Relaxed structures from a DFT study of interstitial Ag in Ge4Se3S (P-1)

They can include metastable forms and reference structures, such as a clean host or a free molecule. Learned potentials proposed many of the starting structures, and made any amorphous part.

A periodic cell (AgGe32S8Se24, charge +1), relaxed in r2SCAN+rVV10:
65
Lattice="-11.7588 0.0165 -0.0215 3.5389 -2.9523 -10.8487 -3.7098 -11.5476 0.0072" pbc="T T T"
Ag -6.707 -2.934 -10.27
Ge -0.566 -12.953 -10.072
Ge -5.819 -13.477 -9.488
Ge -6.945 -7.721 -9.493
Ge -1.047 -7.663 -9.53
Ge -9.401 -10.6 -9.364
Ge -3.504 -10.537 -9.378
Ge 1.416 -4.73 -9.394
Se -5.995 -10.942 -9.179
Se -9.449 -8.058 -9.186
Se -3.573 -8.02 -9.197
Se -1.098 -5.125 -9.174
Ge -4.401 -4.892 -9.226
Se -2.688 -13.735 -9.136
Se -0.216 -10.725 -9.1
Se -6.928 -5.229 -8.961
Se -8.261 -13.904 -8.908
S -8.925 -10.903 -6.978
Se -6.506 -8.046 -6.996
Se -0.639 -7.927 -6.985
S -9.946 -5.094 -7.025
Se -1.734 -2.252 -6.967
Se -7.633 -2.192 -6.957
S -3.063 -10.864 -6.907
S -3.965 -5.243 -6.893
Ge -6.537 -10.565 -6.697
Ge -3.977 -7.638 -6.7
Ge -9.87 -7.502 -6.678
Ge -1.575 -4.798 -6.649
Ge -2.99 -13.318 -6.527
Ge -0.651 -10.429 -6.527
Ge -7.591 -4.681 -6.471
Ge -5.195 -1.757 -6.421
Ge -4.176 -9.897 -4.681
Ge -8.758 -1.357 -4.583
Ge -2.026 -6.9 -4.153
Ge -10.211 -9.735 -4.098
Ge -7.919 -6.929 -4.062
Ge -11.278 -3.985 -4.13
Ge -5.419 -4.014 -4.083
Ge -3.156 -1.162 -4.122
Se -4.311 -12.361 -3.98
S -1.91 -9.34 -3.991
Se -10.1 -12.275 -3.81
Se -5.396 -6.556 -3.766
Se -11.267 -6.514 -3.82
S -8.872 -3.681 -3.831
S -3.052 -3.573 -3.756
S -7.837 -9.341 -3.728
Se -9.439 -0.678 -1.9
Ge -13.327 -9.713 -1.632
Se -10.81 -9.36 -1.616
Se -4.917 -9.335 -1.585
Se -2.46 -6.482 -1.625
Se -8.365 -6.447 -1.567
Se -11.799 -3.571 -1.641
Se -5.951 -3.589 -1.604
Se -3.536 -0.684 -1.587
Ge -0.156 -1.06 -1.504
Ge -8.48 -3.886 -1.422
Ge -2.563 -3.942 -1.394
Ge -7.445 -9.703 -1.35
Ge -10.874 -6.826 -1.304
Ge -4.963 -6.793 -1.273
Ge -6.04 -1.071 -1.278

A periodic cell (AgGe32S8Se24, charge +3), relaxed in r2SCAN+rVV10 with forces of up to 0.14 eV/Å left:
65
Lattice="-11.7588 0.0165 -0.0215 3.5389 -2.9523 -10.8487 -3.7098 -11.5476 0.0072" pbc="T T T"
Ag 0.14 -8.729 -10.491
Ge -5.869 -13.422 -9.585
Ge -6.966 -7.647 -9.599
Ge -11.758 -13.518 -9.528
Ge -4.579 -4.767 -9.485
Ge -3.361 -10.544 -9.408
Se -8.389 -13.769 -9.276
Ge -9.209 -10.683 -9.315
Ge 1.342 -4.871 -9.346
Se -2.493 -13.89 -9.163
Se -5.879 -10.892 -9.249
Se -7.105 -5.126 -9.24
Se -9.413 -8.115 -9.083
Se -3.661 -8.001 -9.124
Ge -1.343 -7.456 -9.09
Se -1.231 -5.075 -9.083
Se 0.02 -11.016 -9.012
Se -6.587 -8.005 -7.059
S -4.202 -5.06 -7.058
S -8.766 -10.995 -6.99
S -2.979 -10.946 -7.032
S -9.961 -5.17 -7.003
Se -7.581 -2.256 -7.043
Se -1.782 -2.145 -7.039
Se -0.638 -8.006 -6.8
Ge -5.051 -1.874 -6.772
Ge -6.4 -10.554 -6.733
Ge -7.562 -4.78 -6.739
Ge 0.751 -1.814 -6.66
Ge -9.812 -7.543 -6.565
Ge -1.859 -4.63 -6.552
Ge -12.401 -10.597 -6.533
Ge -4.175 -7.452 -6.546
Ge -1.842 -7.103 -4.493
Ge -6.837 -12.617 -4.18
Ge -4.308 -9.767 -4.163
Ge -11.318 -3.962 -4.155
Ge -5.511 -3.868 -4.195
Ge -10.226 -9.697 -4.078
Ge -7.989 -6.883 -4.098
Ge -9.017 -1.123 -4.101
Se -5.435 -6.457 -3.987
S -3.102 -3.498 -3.901
Se -4.307 -12.291 -3.837
Se -10.212 -12.237 -3.834
S -1.913 -9.452 -3.819
S -7.848 -9.289 -3.79
Se -11.198 -6.496 -3.809
S -8.957 -3.542 -3.807
Se -2.444 -6.461 -1.927
Se -4.854 -9.326 -1.664
Se -11.904 -3.565 -1.652
Se -5.973 -3.558 -1.688
Se -3.553 -0.664 -1.681
Se -10.738 -9.359 -1.602
Ge -4.967 -6.842 -1.571
Se -8.299 -6.425 -1.602
Ge -2.626 -3.926 -1.596
Se -9.453 -0.676 -1.613
Ge -13.277 -9.674 -1.423
Ge -7.386 -9.678 -1.43
Ge -8.484 -3.876 -1.436
Ge -6.052 -1.03 -1.357
Ge -10.81 -6.835 -1.267
Ge -0.208 -1.044 -1.338

A periodic cell (AgGe32S8Se24, charge -1), relaxed in r2SCAN+rVV10:
65
Lattice="-11.7588 0.0165 -0.0215 3.5389 -2.9523 -10.8487 -3.7098 -11.5476 0.0072" pbc="T T T"
Ge -4.658 -4.666 -9.842
Ge -5.965 -13.46 -9.566
Ge -9.373 -10.583 -9.559
Ge -1.117 -7.723 -9.582
Ge -7.02 -7.615 -9.627
Ge -11.836 -13.489 -9.493
Ge -3.485 -10.618 -9.501
Ge 1.322 -4.85 -9.5
Se -2.59 -13.851 -9.28
Se -8.438 -13.763 -9.334
Se -0.122 -10.964 -9.263
Se -6.003 -10.92 -9.277
Se -3.604 -8.097 -9.283
Se -9.518 -8.004 -9.331
Se -1.183 -5.193 -9.263
Se -7.148 -5.098 -9.333
S -4.035 -5.228 -7.354
S -3.017 -10.973 -7.114
S -8.911 -10.663 -7.142
Se -0.69 -8.062 -7.05
Se -6.534 -7.895 -7.096
S -10.1 -5.19 -7.136
Se -7.818 -2.262 -7.007
Se -1.827 -2.238 -7.036
Ge -0.634 -10.602 -6.77
Ge -6.532 -10.424 -6.783
Ge -9.949 -7.608 -6.794
Ge -4.031 -7.586 -6.783
Ge -7.746 -4.757 -6.773
Ge -1.716 -4.777 -6.789
Ge 0.718 -1.845 -6.792
Ag -5.251 -3.168 -6.656
Ge -8.473 -12.478 -5.683
Ge -9.085 -1.278 -4.412
Ge -4.3 -9.773 -4.169
Ge -10.278 -9.643 -4.163
Ge -2.035 -7.016 -4.18
Ge -7.886 -6.903 -4.201
Ge -11.324 -4.013 -4.192
Ge -5.368 -3.962 -4.054
Se -10.22 -12.213 -3.852
S -7.873 -9.334 -3.852
Se -11.276 -6.556 -3.881
Se -5.347 -6.507 -3.913
S -8.937 -3.629 -3.881
Ge -2.915 -1.244 -3.875
Se -4.155 -12.332 -3.808
S -1.955 -9.401 -3.759
S -2.97 -3.667 -3.719
Se -10.732 -9.373 -1.666
Se -4.911 -9.366 -1.695
Se -8.328 -6.448 -1.68
Se -11.778 -3.656 -1.662
Se -9.361 -0.774 -1.73
Se -2.435 -6.565 -1.644
Se -5.976 -3.558 -1.558
Ge -7.435 -9.614 -1.461
Se -3.562 -0.637 -1.501
Ge -4.945 -6.856 -1.375
Ge -8.497 -3.898 -1.446
Ge -13.22 -9.805 -1.298
Ge -10.829 -6.844 -1.347
Ge -2.526 -4.063 -1.321
Ge -6.034 -1.052 -1.254
Ge -0.053 -1.151 -1.228

A periodic cell (AgGe32S8Se24, atomic moments summing to 0.6 μB), relaxed in r2SCAN+rVV10 with forces of up to 0.13 eV/Å left:
65
Lattice="-11.7588 0.0165 -0.0215 3.5389 -2.9523 -10.8487 -3.7098 -11.5476 0.0072" pbc="T T T"
Ge -4.657 -4.682 -9.839
Ge -5.971 -13.462 -9.557
Ge -1.086 -7.733 -9.57
Ge -6.995 -7.629 -9.624
Ge -11.817 -13.485 -9.491
Ge -9.34 -10.607 -9.493
Ge -3.467 -10.638 -9.496
Ge 1.323 -4.848 -9.505
Se -2.573 -13.861 -9.284
Se -8.437 -13.8 -9.309
Se -5.987 -10.917 -9.271
Se -3.573 -8.115 -9.281
Se -9.483 -8.04 -9.298
Se -1.18 -5.194 -9.283
Se -7.143 -5.108 -9.332
Se -0.088 -10.958 -9.239
S -3.994 -5.255 -7.366
S -3.006 -10.975 -7.11
Se -6.514 -7.914 -7.099
S -10.11 -5.193 -7.141
S -8.841 -10.666 -7.038
Se -0.695 -8.066 -7.046
Se -7.824 -2.272 -7.01
Se -1.818 -2.252 -7.046
Ge -0.629 -10.607 -6.758
Ge -6.437 -10.414 -6.785
Ge -9.955 -7.591 -6.784
Ge -4.007 -7.598 -6.799
Ge -7.761 -4.77 -6.783
Ge -1.682 -4.79 -6.805
Ge 0.725 -1.846 -6.792
Ag -5.279 -3.272 -6.661
Ge -8.559 -12.561 -5.705
Ge -9.065 -1.286 -4.404
Ge -4.333 -9.734 -4.156
Ge -10.267 -9.617 -4.158
Ge -2.027 -6.998 -4.177
Ge -7.898 -6.903 -4.191
Ge 0.42 -4.02 -4.181
Ge -5.409 -3.96 -4.043
Se -11.271 -6.533 -3.874
Se -5.36 -6.483 -3.891
S -8.941 -3.642 -3.887
Ge -2.959 -1.21 -3.9
Se -4.221 -12.29 -3.828
Se -10.229 -12.202 -3.847
S -1.974 -9.387 -3.774
S -7.863 -9.326 -3.833
S -3.022 -3.609 -3.738
Se -9.385 -0.744 -1.764
Se -10.743 -9.384 -1.663
Se -4.903 -9.36 -1.673
Se -2.454 -6.512 -1.659
Se -8.347 -6.447 -1.678
Se -11.792 -3.645 -1.679
Se -5.977 -3.569 -1.579
Ge -8.51 -3.907 -1.467
Se -3.566 -0.627 -1.538
Ge -13.245 -9.774 -1.358
Ge -7.425 -9.602 -1.441
Ge -4.955 -6.843 -1.364
Ge -10.842 -6.852 -1.348
Ge -2.537 -4.006 -1.343
Ge -6.032 -1.064 -1.25
Ge -0.082 -1.143 -1.26

A periodic cell (AgGe32S8Se24, charge +2, atomic moments summing to 0.7 μB), relaxed in r2SCAN+rVV10 with forces of up to 0.14 eV/Å left:
65
Lattice="-11.7588 0.0165 -0.0215 3.5389 -2.9523 -10.8487 -3.7098 -11.5476 0.0072" pbc="T T T"
Ag 0.212 -8.781 -10.461
Ge -5.869 -13.416 -9.57
Ge -6.935 -7.654 -9.574
Ge -11.739 -13.539 -9.516
Ge -4.568 -4.769 -9.471
Ge -3.368 -10.537 -9.409
Ge 1.326 -4.87 -9.352
Se -8.382 -13.776 -9.252
Ge -9.186 -10.688 -9.302
Se -2.482 -13.886 -9.171
Se -5.887 -10.883 -9.23
Ge -1.341 -7.452 -9.176
Se -7.088 -5.133 -9.24
Se -9.374 -8.122 -9.069
Se -3.676 -7.997 -9.101
Se -1.24 -5.055 -9.061
Se 0.038 -11.04 -9.021
S -8.769 -10.992 -6.974
S -2.973 -10.942 -7.032
Se -6.587 -7.993 -7.039
S -9.954 -5.162 -7.012
S -4.198 -5.059 -7.047
Se -7.578 -2.265 -7.03
Se -1.77 -2.136 -7.027
Se -0.647 -8.004 -6.839
Ge -2.947 -13.356 -6.664
Ge -6.401 -10.542 -6.709
Ge -7.549 -4.788 -6.73
Ge -5.047 -1.868 -6.741
Ge -12.388 -10.576 -6.561
Ge -9.835 -7.535 -6.562
Ge -4.164 -7.446 -6.539
Ge -1.855 -4.625 -6.541
Ge -1.858 -7.097 -4.513
Ge -6.845 -12.619 -4.169
Ge -4.32 -9.768 -4.166
Ge -11.316 -3.958 -4.158
Ge -5.526 -3.872 -4.169
Ge -10.233 -9.707 -4.089
Ge -7.999 -6.888 -4.111
Ge -9.01 -1.13 -4.121
Se -5.459 -6.455 -3.988
S -3.116 -3.494 -3.926
Se -4.312 -12.29 -3.84
Se -10.205 -12.249 -3.828
S -1.921 -9.448 -3.839
S -7.857 -9.295 -3.785
Se -11.201 -6.497 -3.839
S -8.948 -3.547 -3.801
Se -2.477 -6.439 -1.975
Se -4.854 -9.336 -1.675
Se -11.888 -3.575 -1.666
Se -5.971 -3.567 -1.653
Se -3.554 -0.662 -1.665
Se -10.75 -9.35 -1.613
Ge -4.99 -6.834 -1.553
Se -8.335 -6.432 -1.608
Ge -2.635 -3.911 -1.599
Se -9.454 -0.666 -1.63
Ge -13.287 -9.662 -1.447
Ge -7.381 -9.677 -1.424
Ge -8.49 -3.888 -1.43
Ge -10.847 -6.824 -1.299
Ge -0.202 -1.055 -1.339
Ge -6.052 -1.034 -1.347

A periodic cell (AgGe32S8Se24, charge +3), relaxed in r2SCAN+rVV10 with forces of up to 0.13 eV/Å left:
65
Lattice="-11.7588 0.0165 -0.0215 3.5389 -2.9523 -10.8487 -3.7098 -11.5476 0.0072" pbc="T T T"
Ag -8.12 -11.654 -10.496
Ge -1.139 -7.666 -9.623
Ge -11.663 -13.433 -9.496
Ge -6.966 -7.754 -9.456
Ge -3.409 -10.624 -9.401
Ge -4.518 -4.914 -9.422
Ge 1.382 -4.818 -9.429
Ge -5.744 -13.588 -9.348
Se -2.41 -13.82 -9.229
Se -3.631 -8.082 -9.242
Se -7.038 -5.228 -9.18
Se -1.164 -5.135 -9.247
Se -0.125 -10.911 -9.102
Se -9.512 -7.997 -9.138
Se -8.258 -13.932 -9.006
Se -5.889 -11.027 -9.033
Ge -9.544 -10.386 -9.013
Se -0.726 -7.965 -7.055
S -4.046 -5.235 -7.062
S -3.019 -10.968 -7.006
Se -6.531 -8.029 -6.963
S -9.994 -5.081 -7.044
Se -7.582 -2.245 -6.996
Se -1.622 -2.331 -6.906
S -8.862 -10.931 -6.818
Ge -1.657 -4.888 -6.751
Ge -3.989 -7.63 -6.738
Ge -7.587 -4.789 -6.672
Ge 0.879 -1.854 -6.708
Ge -10.019 -7.454 -6.574
Ge -6.407 -10.526 -6.526
Ge -0.714 -10.467 -6.543
Ge -5.114 -1.884 -6.494
Ge -9.993 -9.926 -4.549
Ge -2.098 -6.886 -4.179
Ge -11.293 -3.909 -4.181
Ge -8.93 -1.196 -4.168
Ge -4.404 -9.751 -4.112
Ge -7.886 -6.967 -4.135
Ge -5.427 -3.947 -4.071
Se -11.304 -6.476 -3.964
Ge -3.088 -1.154 -4.039
S -1.993 -9.339 -3.93
Se -10.113 -12.377 -3.824
Se -4.285 -12.281 -3.795
S -7.732 -9.393 -3.808
Se -5.4 -6.496 -3.831
S -8.897 -3.598 -3.798
S -3.052 -3.566 -3.768
Se -10.732 -9.391 -1.946
Ge -13.263 -9.732 -1.652
Se -2.441 -6.482 -1.662
Se -11.822 -3.597 -1.682
Se -9.373 -0.681 -1.66
Se -4.824 -9.356 -1.615
Se -8.367 -6.493 -1.618
Se -5.974 -3.602 -1.589
Se -3.496 -0.712 -1.558
Ge -10.828 -6.868 -1.544
Ge -7.358 -9.72 -1.383
Ge -8.505 -3.94 -1.424
Ge -2.579 -3.948 -1.414
Ge -4.941 -6.826 -1.334
Ge -6.01 -1.059 -1.273
Ge -0.12 -1.086 -1.311

A periodic cell (AgGe32S8Se24, charge +3), relaxed in r2SCAN+rVV10 with forces of up to 0.12 eV/Å left:
65
Lattice="-11.7588 0.0165 -0.0215 3.5389 -2.9523 -10.8487 -3.7098 -11.5476 0.0072" pbc="T T T"
Ge -11.776 -13.426 -9.7
Ge -9.337 -10.545 -9.614
Ge -3.517 -10.512 -9.585
Ge -6.926 -7.696 -9.572
Ge -1.112 -7.646 -9.648
Ge -5.786 -13.419 -9.53
Ge -4.455 -4.854 -9.468
Ge 1.436 -4.827 -9.469
Se -0.119 -10.895 -9.397
Se -8.264 -13.87 -9.298
Se -2.456 -13.839 -9.205
Se -5.985 -10.905 -9.203
Se -9.441 -8.057 -9.25
Se -3.602 -8.009 -9.23
Se -6.967 -5.179 -9.243
Se -1.095 -5.138 -9.204
S -8.804 -11.038 -7.227
S -3.042 -10.896 -7.159
Se -7.468 -2.333 -7.218
Ge -0.8 -10.365 -7.087
Se -6.539 -7.999 -7.052
Se -0.672 -7.945 -7.106
S -9.885 -5.225 -7.099
S -4.049 -5.138 -7.087
Se -1.676 -2.192 -7.029
Ge -4.95 -1.926 -6.859
Ge -9.858 -7.619 -6.764
Ge -7.504 -4.859 -6.759
Ge -2.862 -13.321 -6.714
Ge -6.463 -10.53 -6.701
Ge -4.024 -7.561 -6.691
Ge -1.686 -4.727 -6.672
Ag -10.92 -11.563 -5.804
Ge -4.361 -9.733 -4.175
Ge -7.965 -6.93 -4.12
Ge -2.064 -6.916 -4.147
Ge -11.316 -3.938 -4.139
Ge -5.469 -3.911 -4.128
Ge -3.156 -1.153 -4.127
Ge -8.987 -1.16 -3.988
Ge -10.246 -9.705 -3.945
Se -5.455 -6.468 -3.857
Se -4.317 -12.267 -3.817
S -1.999 -9.321 -3.769
Se -11.321 -6.476 -3.809
S -3.079 -3.563 -3.808
S -7.894 -9.339 -3.737
S -8.94 -3.539 -3.749
Se -10.185 -12.266 -3.438
Se -4.919 -9.342 -1.702
Se -2.527 -6.431 -1.677
Se -11.884 -3.544 -1.675
Se -10.852 -9.292 -1.556
Se -8.407 -6.443 -1.634
Se -5.946 -3.653 -1.608
Se -3.458 -0.709 -1.593
Se -9.5 -0.634 -1.593
Ge -7.395 -9.72 -1.361
Ge -13.371 -9.648 -1.419
Ge -5.021 -6.816 -1.362
Ge -8.482 -3.918 -1.35
Ge -2.637 -3.911 -1.438
Ge -10.912 -6.769 -1.295
Ge -0.235 -1.052 -1.329
Ge -5.823 -1.233 -0.846

A periodic cell (AgGe32S8Se24, charge +2, atomic moments summing to 0.7 μB), relaxed in r2SCAN+rVV10 with forces of up to 0.12 eV/Å left:
65
Lattice="-11.7588 0.0165 -0.0215 3.5389 -2.9523 -10.8487 -3.7098 -11.5476 0.0072" pbc="T T T"
Ge -1.13 -7.666 -9.672
Ge -11.755 -13.481 -9.568
Ge -5.943 -13.401 -9.646
Ge 1.306 -4.795 -9.568
Ge -4.623 -4.738 -9.581
Ge -9.284 -10.633 -9.463
Ge -3.394 -10.588 -9.451
Ge -6.904 -7.647 -9.549
Se -1.239 -5.12 -9.381
Se -9.383 -8.097 -9.312
Se -8.431 -13.776 -9.231
Se -2.509 -13.846 -9.223
Se -0.043 -10.98 -9.226
Se -5.93 -10.894 -9.209
Se -3.569 -8.056 -9.2
Se -7.095 -5.13 -9.225
Se -0.54 -8.127 -7.179
S -9.902 -5.266 -7.212
S -4.179 -5.108 -7.16
S -2.949 -11.008 -7.066
S -8.874 -10.904 -7.073
Ge -1.927 -4.586 -7.055
Se -1.797 -2.155 -7.114
Se -6.502 -7.959 -7.026
Se -7.645 -2.225 -7.045
Ge -9.766 -7.709 -6.861
Ge -12.321 -10.637 -6.765
Ge -8.84 -13.327 -6.69
Ge -6.509 -10.492 -6.671
Ge -3.981 -7.531 -6.704
Ge -7.557 -4.758 -6.721
Ge 0.775 -1.858 -6.739
Ag -0.28 -5.829 -5.797
Ge -10.278 -9.699 -4.118
Ge -4.36 -9.73 -4.101
Ge -7.965 -6.921 -4.113
Ge -5.466 -3.946 -4.149
Ge -9.049 -1.172 -4.133
Ge -3.166 -1.137 -4.13
Se -10.251 -12.259 -3.852
Ge -2.045 -6.949 -3.938
Ge -11.342 -3.934 -3.939
Se -4.365 -12.27 -3.795
S -7.883 -9.338 -3.809
Se -5.414 -6.486 -3.832
S -8.97 -3.581 -3.75
S -3.091 -3.549 -3.787
S -1.978 -9.344 -3.721
Se -11.276 -6.497 -3.442
Se -6.005 -3.574 -1.67
Se -3.61 -0.654 -1.657
Se -10.744 -9.432 -1.59
Se -4.927 -9.329 -1.637
Se -8.265 -6.492 -1.574
Se -9.484 -0.684 -1.636
Se -2.54 -6.422 -1.533
Se -11.93 -3.522 -1.536
Ge -13.284 -9.709 -1.357
Ge -7.441 -9.674 -1.436
Ge -8.491 -3.952 -1.376
Ge -2.7 -3.879 -1.403
Ge -6.107 -1.04 -1.355
Ge -5.041 -6.81 -1.323
Ge -0.234 -1.012 -1.283
Ge -10.653 -6.994 -0.873

A periodic cell (AgGe32S8Se24, charge +1), relaxed in r2SCAN+rVV10 with forces of up to 0.12 eV/Å left:
65
Lattice="-11.7588 0.0165 -0.0215 3.5389 -2.9523 -10.8487 -3.7098 -11.5476 0.0072" pbc="T T T"
Ag 0.337 -8.851 -10.424
Ge -5.852 -13.423 -9.567
Ge -11.702 -13.55 -9.509
Ge -6.911 -7.674 -9.549
Ge -4.551 -4.784 -9.466
Ge -3.373 -10.546 -9.424
Ge -1.347 -7.432 -9.368
Ge 1.333 -4.859 -9.372
Ge -9.158 -10.695 -9.272
Se -2.459 -13.872 -9.199
Se -8.357 -13.794 -9.245
Se -5.891 -10.892 -9.231
Se -7.069 -5.151 -9.248
Se -3.69 -7.999 -9.137
Se -1.24 -5.024 -9.098
Se 0.061 -11.063 -9.012
Se -9.335 -8.133 -9.012
S -4.178 -5.078 -7.057
S -2.97 -10.936 -7.043
Se -6.561 -7.996 -7.025
S -9.96 -5.136 -7.026
Se -7.561 -2.279 -7.02
Se -1.745 -2.144 -7.032
S -8.744 -11.008 -6.947
Se -0.664 -7.991 -6.934
Ge -2.919 -13.348 -6.695
Ge -6.37 -10.549 -6.701
Ge -7.546 -4.8 -6.731
Ge -5.023 -1.885 -6.725
Ge -12.385 -10.529 -6.566
Ge -4.125 -7.469 -6.588
Ge -1.827 -4.642 -6.588
Ge -9.902 -7.507 -6.512
Ge -1.877 -7.088 -4.564
Ge -6.847 -12.617 -4.165
Ge -4.332 -9.773 -4.168
Ge -11.304 -3.953 -4.165
Ge -5.527 -3.888 -4.152
Ge -10.216 -9.744 -4.124
Ge -7.995 -6.906 -4.14
Ge -8.984 -1.155 -4.146
Se -5.477 -6.464 -3.997
S -3.121 -3.487 -3.962
S -1.926 -9.44 -3.882
Se -11.212 -6.5 -3.892
Se -10.178 -12.283 -3.823
Se -4.311 -12.298 -3.85
S -7.848 -9.317 -3.794
S -8.925 -3.564 -3.803
Se -2.51 -6.424 -2.023
Se -4.84 -9.343 -1.684
Se -11.873 -3.587 -1.686
Se -9.438 -0.656 -1.659
Se -3.539 -0.675 -1.65
Se -10.753 -9.354 -1.648
Se -8.361 -6.441 -1.627
Ge -2.646 -3.9 -1.624
Se -5.959 -3.595 -1.61
Ge -13.286 -9.656 -1.494
Ge -5.002 -6.823 -1.543
Ge -7.361 -9.686 -1.432
Ge -10.871 -6.83 -1.353
Ge -8.495 -3.906 -1.424
Ge -0.179 -1.069 -1.351
Ge -6.036 -1.05 -1.33

A periodic cell (AgGe32S8Se24, charge +1), relaxed in r2SCAN+rVV10 with forces of up to 0.14 eV/Å left:
65
Lattice="-11.7588 0.0165 -0.0215 3.5389 -2.9523 -10.8487 -3.7098 -11.5476 0.0072" pbc="T T T"
Ag -3.319 -6.018 -10.473
Ge -11.766 -13.417 -9.6
Ge -5.897 -13.489 -9.521
Ge -9.278 -10.535 -9.459
Ge -6.906 -7.596 -9.538
Ge -3.38 -10.722 -9.412
Ge -0.927 -7.801 -9.376
Ge 1.404 -4.834 -9.409
Se -2.505 -13.847 -9.254
Se -5.917 -10.963 -9.223
Se -0.047 -10.895 -9.241
Se -9.394 -7.998 -9.228
Ge -4.775 -4.591 -9.159
Se -8.436 -13.715 -9.134
Se -1.085 -5.231 -9.103
Se -7.154 -5.074 -9.089
Se -3.437 -8.211 -9.03
S -2.932 -11.017 -7.051
S -8.868 -10.826 -7.061
Se -7.689 -2.136 -7.06
Se -6.493 -7.993 -7.034
S -10.021 -5.12 -7.031
Se -1.725 -2.24 -7.032
Se -0.552 -8.066 -6.917
S -4.089 -5.124 -6.909
Ge -12.297 -10.613 -6.747
Ge -6.463 -10.532 -6.725
Ge -9.823 -7.55 -6.684
Ge 0.816 -1.866 -6.742
Ge -8.913 -13.202 -6.596
Ge -1.652 -4.739 -6.618
Ge -4.028 -7.589 -6.538
Ge -7.696 -4.637 -6.55
Ge -5.257 -4.096 -4.544
Ge -12.785 -12.617 -4.187
Ge -10.231 -9.652 -4.177
Ge -7.868 -6.943 -4.187
Ge 0.348 -3.958 -4.16
Ge -3.094 -1.167 -4.179
Ge -4.324 -9.74 -4.144
Ge -2.002 -6.943 -4.111
Se -10.236 -12.194 -3.996
S -9.012 -3.52 -4.001
Se -5.339 -6.569 -3.892
S -2.957 -3.591 -3.876
Se -4.301 -12.278 -3.847
S -1.945 -9.361 -3.786
S -7.828 -9.347 -3.842
Se -11.259 -6.473 -3.84
Se -5.991 -3.555 -2.036
Se -10.739 -9.344 -1.667
Se -4.873 -9.342 -1.663
Se -8.297 -6.431 -1.693
Ge -8.519 -3.909 -1.676
Se -11.848 -3.56 -1.662
Se -9.422 -0.685 -1.658
Se -3.565 -0.689 -1.691
Se -2.438 -6.459 -1.622
Ge -7.4 -9.69 -1.473
Ge -2.624 -3.923 -1.464
Ge -6.071 -1.032 -1.544
Ge -13.262 -9.691 -1.442
Ge -10.793 -6.817 -1.342
Ge -4.94 -6.807 -1.348
Ge -0.173 -1.051 -1.348

A periodic cell (AgGe32S8Se24, charge -1), relaxed in r2SCAN+rVV10 with forces of up to 0.13 eV/Å left:
65
Lattice="-11.7588 0.0165 -0.0215 3.5389 -2.9523 -10.8487 -3.7098 -11.5476 0.0072" pbc="T T T"
Ge -5.801 -13.504 -9.559
Ge -9.294 -10.48 -9.617
Ge -1.076 -7.611 -9.565
Ge -11.718 -13.432 -9.526
Ge -3.328 -10.573 -9.488
Ge -6.972 -7.662 -9.529
Ge -4.515 -4.87 -9.466
Ge 1.379 -4.765 -9.414
Se -8.314 -13.888 -9.257
Se -5.845 -10.952 -9.338
Se -2.463 -13.78 -9.196
Se -0.01 -10.901 -9.223
Se -3.556 -8.042 -9.234
Se -7.038 -5.153 -9.187
Se -1.153 -5.098 -9.212
Se -9.453 -8.018 -9.133
S -8.616 -11.083 -7.273
S -2.982 -10.896 -7.096
S -4.047 -5.175 -7.081
S -9.975 -5.037 -7.052
Se -6.468 -8.058 -7.045
Se -0.715 -7.947 -7.023
Se -7.559 -2.197 -7.029
Se -1.708 -2.202 -7.034
Ge -6.253 -10.623 -6.87
Ge -0.575 -10.464 -6.765
Ge -4.999 -1.909 -6.774
Ge -2.895 -13.301 -6.675
Ge -3.973 -7.588 -6.715
Ge -1.676 -4.751 -6.712
Ge -7.584 -4.734 -6.678
Ge -10.017 -7.484 -6.598
Ag -9.405 -9.717 -5.377
Ge -6.849 -12.64 -4.097
Ge -12.628 -12.481 -4.086
Ge -7.793 -7.026 -4.101
Ge -11.221 -3.973 -4.125
Ge -5.449 -3.916 -4.091
Ge -11.442 -10.178 -4.041
Ge -4.571 -9.626 -4.039
Ge -2.086 -6.792 -4.044
Se -10.082 -12.529 -3.866
Se -11.291 -6.516 -3.869
Se -4.332 -12.194 -3.842
S -7.454 -9.375 -3.786
Se -5.321 -6.492 -3.8
S -8.89 -3.748 -3.783
S -3.058 -3.512 -3.786
S -2.115 -9.131 -3.602
Se -10.843 -9.405 -1.657
Se -8.306 -6.591 -1.615
Se -2.458 -6.336 -1.557
Se -5.947 -3.672 -1.59
Se -11.85 -3.519 -1.649
Se -3.538 -0.7 -1.609
Se -9.463 -0.607 -1.62
Se -4.846 -9.351 -1.521
Ge -8.497 -4.04 -1.472
Ge -7.404 -9.69 -1.436
Ge -10.817 -6.889 -1.382
Ge -2.615 -3.804 -1.414
Ge -6.05 -1.122 -1.387
Ge -0.194 -1.014 -1.359
Ge -4.954 -6.795 -1.295
Ge -13.352 -9.624 -1.244
